First-principles data

When a substitutional beryllium impurity at the titanium site in rhombohedral BaTiO3 is calculated with r²SCAN (remark: this charge state isn't settled), the on-site magnetic moment of Be in the +1 charge state, integrated over the PAW sphere is -0.01 μ_B.